Simulation summary

[DFT (r2SCAN)] Fe5Co2Ni (I4/mmm): net moment = 2.36 μB per atom
[SCAN+rVV10] Mn4Rh4CuIr3Si4 (P-43m) (remark: doubtful: it includes the strain energy of another functional's geometry): energy of formation = -0.62 eV per atom
[r2SCAN+SOC] Zn₂Rh₄TiMg (P4/mmm), P4/mmm order with 67% unlike pairs: density of states within about 0.4 eV of the Fermi level = 0.388 states/eV per atom
[HISS] AuTmGe (P6₃mc): theoretical band gap = 0.00 eV